At the r2SCAN level, a neutral gold vacancy defect in AuNaO2 in Cmcm (48 atoms/cell) shows a net magnetic moment of the simulation cell (spin only) of 3 μ_B and a maximum local spin moment of 0.420 μ_B. According to WC, NiAs-type TiSe(11-20) (5.0 Å thick film) has an electronic DOS in a window of about ±0.2 eV centered on the Fermi energy of 1.050 states/eV per atom. At the PBEsol level, Si substituting for Ga (7-fold site) in Y3Cu2Ga7 in C2/m (1 in 21) shows an electronic DOS in a window of about ±0.4 eV centered on the Fermi energy of 0.301 states/eV per atom. According to HSE06, Sn4Au5(1 0 1) in I4/m (11.3 Å thick film) has a WF of 4.4 eV. According to HISS, Ga2SiSe(1 1 0) in I-42d (4.0 Å thick film) (remark: doubtful: it includes the strain energy of another functional's geometry) has a surface formation energy of 0.6 J m-2. At the HSE06 level, a (010) film of ordered InP0.8Sb0.2 (parent-cubic {110} orientation, with a thickness of about 11 Å) shows an ionization energy of 5.0 eV. According to r2SCAN, the (100) surface of Mn4GaAl in Cmmm (7.8 Å film) (remark: doubtful) has a magnetic moment of 0.0 μ_B/atom. At the SevenNet-l3i5 (machine-learned potential) level, Ti2HfC2(11-20) in R-3m (4.7 Å thick film) shows a surface formation energy of 2.6 J m-2.